With MS2, we obtain for cubic MgPdZnZr (#216) an atomic volume of 17.1 Å³ per atom.